formula & symmetry & method & a-axis lattice constant [Å] & D_calc [g/cm^3] & mean distance to the closest neighbouring atom [Å] \\
\hline
MgYCu4 & F-43m & DFT-r2SCAN & 7.168 & 6.625 & 2.662 \\